Calculated properties

With r2SCAN+rVV10, we obtain for CsNdS2 (P6_3/mmc) a one-dimensional r.m.s. amplitude of vibration of cesium atoms at 0 K of 0.046 angstrom, a one-dimensional r.m.s. amplitude of vibration of neodymium atoms at 0 K of 0.036 angstrom and a one-dimensional r.m.s. amplitude of vibration of sulfur atoms at 0 K of 0.053 angstrom.

With r²SCAN, we obtain for kotulskite (PdTe) (P63/mmc) a one-dimensional r.m.s. amplitude of vibration of palladium atoms at 0 K of 0.043 angstrom and a one-dimensional r.m.s. amplitude of vibration of tellurium atoms at 0 K of 0.039 angstrom.

Calculations on Cs3Ba2USe6 (C2/m) with r2SCAN+rVV10 yield a one-dimensional r.m.s. amplitude of vibration of cesium atoms at 0 K of 0.051 angstrom, a one-dimensional r.m.s. amplitude of vibration of barium atoms at 0 K of 0.041 angstrom, a one-dimensional r.m.s. amplitude of vibration of uranium atoms at 0 K of 0.031 angstrom and a one-dimensional r.m.s. amplitude of vibration of selenium atoms at 0 K of 0.047 angstrom.

Calculations on MgCN2 (I-42d) with r²SCAN yield a one-dimensional r.m.s. amplitude of vibration of magnesium atoms at 0 K of 0.058 angstrom, a one-dimensional r.m.s. amplitude of vibration of carbon atoms at 0 K of 0.062 angstrom and a one-dimensional r.m.s. amplitude of vibration of nitrogen atoms at 0 K of 0.069 angstrom.